{"formula": "(10-13) Ge3Te2S surface", "sg": "P-3m1", "xc": "r2SCAN+rVV10", "remark": "perhaps lowered by a distortion", "surface energy [J/m²]": 0.30}
{"formula": "(010) SrCoRuO5 surface", "sg": "P21/c", "xc": "DFT-r2SCAN", "surface energy [J/m²]": 0.57}
{"formula": "NiAs-type MnSb", "sg": "P63/mmc", "case": "(10-10) surface", "xc": "DFT-r2SCAN", "surface energy [J/m²]": 0.77}
{"formula": "(-111) P4O7Se surface", "sg": "P-1", "xc": "r2SCAN+D4", "surface energy [J/m²]": 0.16}
{"formula": "(100) KCaCl3 surface", "sg": "Pm-3m", "xc": "r2SCAN+rVV10", "surface energy [J/m²]": 0.28}
{"formula": "TiAl2Si", "sg": "I4/mmm", "case": "(001) surface", "xc": "DFT-r2SCAN", "surface energy [J/m²]": 1.61}
{"formula": "(110) PbTi2O6 surface", "sg": "C2/m", "xc": "DFT-r2SCAN", "surface energy [J/m²]": 0.88}
{"formula": "(110) CoGa4Al surface", "sg": "I4/mcm", "case": "NSP calculation", "xc": "DFT-r2SCAN", "surface energy [J/m²]": 0.96}
{"formula": "Ti8C3N2", "sg": "C2/m", "case": "(20-1) surface", "xc": "DFT-r2SCAN", "surface energy [J/m²]": 1.99}
{"formula": "Pb2ZrTiO6", "sg": "I4mm", "case": "(211) surface", "xc": "DFT-r2SCAN", "remark": "perhaps lowered by a distortion", "surface energy [J/m²]": 0.96}
{"formula": "(103) Cs3Te22 surface", "sg": "I4/m", "xc": "DFT-r2SCAN", "remark": "perhaps lowered by a distortion", "surface energy [J/m²]": 0.13}
{"formula": "(101) chalcopyrite ZnGeSb2 surface", "xc": "DFT-r2SCAN", "remark": "may be polar", "surface energy [J/m²]": 0.64}
{"formula": "(100) CuSbTe surface", "sg": "Pbcn", "xc": "DFT-r2SCAN", "surface energy [J/m²]": 0.31}
{"formula": "(130) Ti3InO surface", "sg": "Cmcm", "xc": "DFT-r2SCAN", "surface energy [J/m²]": 1.57}
{"formula": "(11-20) Ag6CdF12 surface", "sg": "R-3", "xc": "DFT-r2SCAN", "surface energy [J/m²]": 0.32}
{"formula": "(101) α-MnF4 surface", "xc": "r2SCAN+U", "surface energy [J/m²]": 0.24}